DFT results

At the r2SCAN+rVV10 with HSE06 band edges level, In on Cd's site in CsErCdTe3 [Cmcm] shows a unpaired electrons (charge +1) of 0.00, a unpaired electrons (charge 0) of 1 and a unpaired electrons (charge -1) of 0.00.

According to r2SCAN with HSE06 band edges, Al_Si in monoclinic Ba2O8Si3 [P21/c] (crystallographic site 4e, x/a = 0.47, y/b = 0.68, z/c = 0.31) has a unpaired electrons (charge 0) of 1 and a unpaired electrons (charge -1) of 0.00.

At the r2SCAN with HSE06 band edges level, F_S in lapieite (CuNiS3Sb) (on the 4a site, fractional coordinates 0.21, 0.13, 0.91) shows a unpaired electrons (charge +1) of 0.00, a unpaired electrons (charge 0) of 1 and a unpaired electrons (charge -1) of 0.00.

At the r2SCAN with HSE06 band edges level, interstitial O in SrCa4O5 [C2/m] shows a unpaired electrons (charge +1) of 1, a unpaired electrons (charge 0) of 0.00 and a unpaired electrons (charge -2) of 0.00.

According to r2SCAN with HSE06 band edges, Sn_Ga in cubic GaP (remark: further charges may be stable) has a unpaired electrons (charge +1) of 0.00 and a unpaired electrons (charge 0) of 1.

According to r2SCAN with HSE06 band edges, Re on Mo's site in Mg2Mo3O8 [P63mc] (remark: further charges may be stable) has a unpaired electrons (charge +1) of 0.00 and a unpaired electrons (charge 0) of 1.

According to r2SCAN with HSE06 band edges, H_i in monoclinic Na2O3S2 [P21/c] has a unpaired electrons (charge +1) of 0.00, a unpaired electrons (charge 0) of 1 and a unpaired electrons (charge -1) of 0.00.

According to r2SCAN with HSE06 band edges, V_N in alpha-CN2Sr (Wyck. 4c, x/a = 0.42, y/b = 0.25, z/c = 0.32) has a unpaired electrons (charge +1) of 0.00 and a unpaired electrons (charge 0) of 1.

According to r2SCAN with HSE06 band edges, Mo on V's site in LaVO4 [P21/c] has a unpaired electrons (charge +1) of 0.00 and a unpaired electrons (charge 0) of 1.

At the r2SCAN+rVV10 with HSE06 band edges level, In_Ba in orthorhombic barium indium selenide (BaIn2Se4) [Fddd] (on the 8a site, fractional coordinates 0.12, 0.12, 0.12) shows a unpaired electrons (charge +1) of 0.00, a unpaired electrons (charge 0) of 1 and a unpaired electrons (charge -1) of 0.00.

At the r2SCAN+rVV10 with HSE06 band edges level, Li_Cd in orthorhombic cesium cadmium tin selenide (Cs2CdSn3Se8) [P212121] (remark: further charges may be stable) shows a unpaired electrons (charge 0) of 1 and a unpaired electrons (charge -1) of 0.00.

According to r2SCAN with HSE06 band edges, H_i in cubic double perovskite AlNbO6Sr2 has a unpaired electrons (charge +1) of 0.00, a unpaired electrons (charge 0) of 1 and a unpaired electrons (charge -1) of 0.00.